Calculated properties

A-La2O3, (N_O–N_O) defect complex, charge +2, spin 1, on the O site with 6 La at a mean 2.73 Å and the O site with 4 La at a mean 2.39 Å, about Cs symmetry, nucleus: La with 6 O at 2.31 to 2.75 Å and 1 N at 2.70 Å, 2.7 Å from the atom with the most spin
functional: HSE
spin-up minus spin-down electron count in the atom's Voronoi cell: 0.029 electrons
l = 0 projected spin population in the atom's PAW sphere: 0.002 electrons
p contribution to the site's PAW-sphere spin magnetisation: 0.006 electrons
atomic d spin population ρd (PAW sphere): 0.009 electrons
Nf↑ − Nf↓ in the atom's PAW sphere: 0.005 electrons

monoclinic HfO2, (F_O–Ti_Hf) defect complex, charge -1, spin 1, on the O site with 3 Hf at a mean 2.08 Å, about C1 symmetry, nucleus: Hf with 7 O at 2.07 to 2.27 Å, 3.31 Å from the atom with the most spin
functional: r²SCAN on HSE06 geometries
spin-up minus spin-down electron count in the atom's Voronoi cell: 0.017 electrons

Si-I, (Au_Si–Mn_i) defect complex, charge +1, spin 3/2, about C3v symmetry, nucleus: Mn with 9 Si at 2.51 to 2.77 Å and 1 Au at 2.57 Å, part of the defect and with the most spin
functional: r²SCAN on HSE06 geometries
remark: may be spin-contaminated; sensitive to the k-mesh
spin-up minus spin-down electron count in the atom's Voronoi cell: 3.734 electrons

4H-SiC (P63mc), F on C's site next to Sc on Si's site, 4H polytype, charge -1, spin 1/2, on the hexagonal site of Si and the quasi-cubic site of C, about Cs symmetry, nucleus: C with 4 Si at 1.88 to 1.89 Å, 6.36 Å from the atom with the most spin, mean of 2 alike
functional: r²SCAN on HSE06 geometries
spin-up minus spin-down electron count in the atom's Voronoi cell: 0.011 electrons

zinc blende SiGe, point defect Mn_Si, an ordered alloy, charge +1, spin 1, about Td symmetry, nucleus: Si with 4 Ge at 2.39 to 2.41 Å, 3.94 Å from the atom with the most spin, mean of 12 alike
functional: PBEsol on HSE06 geometries
remark: may be spin-contaminated
spin-up minus spin-down electron count in the atom's Voronoi cell: -0.012 electrons

β-Si3N4, point defect Nb_Si, charge -1, spin 1, about Cs symmetry, nucleus: Si with 4 N at 1.66 to 1.76 Å, 3.03 Å from the atom with the most spin, mean of 2 alike
functional: DD-PBE0 on HSE06 geometries
spin-up minus spin-down electron count in the atom's Voronoi cell: 0.019 electrons

α-Al2O3 (R-3c), (Mg_Al–Cu_i) defect complex, charge -1, spin 1/2, about C3 symmetry, nucleus: Cu with 2 Al at 2.12 to 2.35 Å and 6 O at 2.14 to 2.18 Å, part of the defect, 2.12 Å from the atom with the most spin
functional: PBEsol on HSE06 geometries
remark: this charge is never the stable one
spin-up minus spin-down electron count in the atom's Voronoi cell: 0.192 electrons

rutile TiO2, point defect Ru_Ti, charge +2, spin 1, about C2 symmetry, nucleus: Ti with 6 O at 1.83 to 2.12 Å, 3.04 Å from the atom with the most spin, mean of 2 alike
functional: PBEsol on HSE06 geometries
spin-up minus spin-down electron count in the atom's Voronoi cell: 0.014 electrons

α-quartz SiO2, (F_O–Hf_Si) defect complex, charge 0, spin 1/2, about C1 symmetry, nucleus: F with 1 Hf at 1.99 Å and 1 Si at 2.18 Å, part of the defect, 2.18 Å from the atom with the most spin
functional: PBEsol on HSE06 geometries
remark: this charge is never the stable one
spin-up minus spin-down electron count in the atom's Voronoi cell: 0.133 electrons

bixbyite Y2O3, point defect Sb_Y, charge -3, spin 1/2, on the Y site with 6 O at a mean 2.28 Å, about C2 symmetry, nucleus: Y with 6 O at 2.15 to 2.36 Å, 3.67 Å from the atom with the most spin, mean of 2 alike
functional: DD-PBE0 on HSE06 geometries
remark: this charge is never the stable one
spin-up minus spin-down electron count in the atom's Voronoi cell: 0.004 electrons

HfSiO4 (I41/amd), Al on Si's site next to F on O's site, charge +1, spin 1/2, about C1 symmetry, nucleus: Si with 4 O at 1.63 Å, 3.28 Å from the atom with the most spin
functional: PBEsol on HSE06 geometries
spin-up minus spin-down electron count in the atom's Voronoi cell: -0.002 electrons

zinc blende GaP (F-43m), (O_P–Si_Ga) defect complex, charge +1, spin 1/2, about Cs symmetry, nucleus: Ga with 3 P at 2.33 to 2.36 Å, with the most spin, mean of 2 alike
functional: r²SCAN on HSE06 geometries
remark: this charge is never the stable one
spin-up minus spin-down electron count in the atom's Voronoi cell: 0.237 electrons